Computed values

Ag$_{2}$AuSn [#123]; HSE06; density of states within about 0.4 eV of the Fermi level: 0.256 states/eV per atom
CaGa$_{2}$Pt$_{2}$ [#129]; rMS-RPBEl; density of states within about 0.4 eV of the Fermi level: 0.412 states/eV per atom
AsNb$_{3}$Se$_{3}$ [#176]; GFN1-xTB (tight binding); density of states within about 0.4 eV of the Fermi level: 1.286 states/eV per atom
CaMg$_{4}$Rh [#51], $\mathrm{V_{Ca}}^{×}$ center, 48-atom cell; HSE06; density of states within about 0.4 eV of the Fermi level: 0.442 states/eV per atom
InNi$_{2}$PdSb [#156], $\mathrm{V_{In}}^{×}$ center, 30-atom cell; r²SCAN; density of states within about 0.4 eV of the Fermi level: 0.568 states/eV per atom
Ag$_{3}$Al$_{4}$Sr$_{2}$Zn [#115], $\mathrm{Pb_{Al}}$ center (site 1 of 3), 12.5% Pb; r²SCAN; density of states within about 0.4 eV of the Fermi level: 0.431 states/eV per atom
Pd6BiO8 [Fm-3m], neutral Bi-on-Pd antisite, 30-atom cell; BLYP; density of states within about 0.4 eV of the Fermi level: 0.217 states/eV per atom
Ca$_{3}$Cu$_{4}$Si$_{2}$ [#12]; optB88-vdW; density of states within about 0.4 eV of the Fermi level: 0.460 states/eV per atom
Au$_{6}$Cu [#123], $\mathrm{V_{Au}}^{×}$ center (10-fold site), 28-atom cell; HSEsol; density of states within about 0.4 eV of the Fermi level: 0.234 states/eV per atom
AlMo$_{2}$W [#225]; LDA; density of states within about 0.4 eV of the Fermi level: 0.863 states/eV per atom
Hf$_{10}$Sb$_{4}$SnV [#5], $\mathrm{W_{Hf}}$ center (6-fold site), 1 in 20; r2SCAN+SOC; density of states within about 0.4 eV of the Fermi level: 0.700 states/eV per atom
Ga$_{6}$NbTi [#123]; r²SCAN; density of states within about 0.4 eV of the Fermi level: 0.240 states/eV per atom
L12 NbRu$_{3}$, $\mathrm{Sc_{Ru}}$ center, 1 in 24; HSE12; density of states within about 0.4 eV of the Fermi level: 0.760 states/eV per atom
L12 Ir$_{3}$Ti, $\mathrm{In_{Ti}}$ center, 1 in 8; mBEEF; density of states within about 0.4 eV of the Fermi level: 0.717 states/eV per atom
Ba$_{3}$La$_{3}$MgSe$_{8}$ [#166], $\mathrm{V_{Ba}}^{×}$ center, 30-atom cell; PBEsol; density of states within about 0.4 eV of the Fermi level: 0.009 states/eV per atom
HfZrSi4 [P-1]; vdW-DF2; density of states within about 0.4 eV of the Fermi level: 0.314 states/eV per atom; energy of mixing from HfSi2 and ZrSi2 in the Cmcm structure: 0.044 meV/atom
pyrite IrO$_{2}$, $\mathrm{Co_{Ir}}$ center, 1 in 16; BEEF-vdW; density of states within about 0.4 eV of the Fermi level: 0.628 states/eV per atom
CoIr$_{6}$Ru$_{5}$ [#71]; PBEsol; density of states within about 0.4 eV of the Fermi level: 1.001 states/eV per atom; spin polarisation near the Fermi level: -1.94 %; largest spin moment on one atom: 0.731 μB
Pt$_{3}$S$_{3}$Se$_{2}$Te [#156], $\mathrm{O_{S}}$ center (site 1 of 3), 1 in 12; HSEsol; density of states within about 0.4 eV of the Fermi level: 0.091 states/eV per atom
Pt2Si [I4/mmm]; HSE06; density of states within about 0.4 eV of the Fermi level: 0.207 states/eV per atom
CN$_{6}$Ta$_{5}$W$_{2}$ [#156]; AM05; density of states within about 0.4 eV of the Fermi level: 0.305 states/eV per atom
Mg$_{3}$Pt$_{2}$Zr [#26], $\mathrm{V_{Mg}}^{×}$ center (next to 8 Mg, 5 Pt and 2 Zr), 24-atom cell; r2SCAN+D3(BJ)-ATM; density of states within about 0.4 eV of the Fermi level: 0.499 states/eV per atom
Cu$_{2}$LaY [#225], $\mathrm{Ni_{Cu}}$ center, 1 in 16; r²SCAN; density of states within about 0.4 eV of the Fermi level: 0.751 states/eV per atom
La$_{2}$Ni$_{3}$RuSi$_{4}$ [#115]; LDA; density of states within about 0.4 eV of the Fermi level: 0.498 states/eV per atom
BaO$_{6}$ScSrTi [#216]; OFR2; density of states within about 0.4 eV of the Fermi level: 0.605 states/eV per atom
Al2AsSb [Cm], neutral Al vacancy (next to 2 Al, 4 As and 2 Sb), 32-atom cell; HSE06; density of states within about 0.4 eV of the Fermi level: 0.298 states/eV per atom
Sc$_{6}$SiZn$_{5}$ [#65], $\mathrm{V_{Sc}}^{×}$ center (8-fold site), 36-atom cell; r²SCAN; density of states within about 0.4 eV of the Fermi level: 0.677 states/eV per atom
Br$_{4}$OTlW [#2], $\mathrm{P_{O}}$ center, 1 in 4; r²SCAN; density of states within about 0.4 eV of the Fermi level: 0.436 states/eV per atom
Ge$_{2}$Hf$_{3}$ [#127], $\mathrm{Co_{Hf}}$ center (6-fold site), 8.33% Co; PBEsol; density of states within about 0.4 eV of the Fermi level: 0.633 states/eV per atom
AgCaCuY [#216]; HSE12; density of states within about 0.4 eV of the Fermi level: 0.574 states/eV per atom
Rh5Si3 [Pbam]; PBEsol; density of states within about 0.4 eV of the Fermi level: 0.477 states/eV per atom
AgLa$_{2}$Ni [#11]; SG4; density of states within about 0.4 eV of the Fermi level: 0.909 states/eV per atom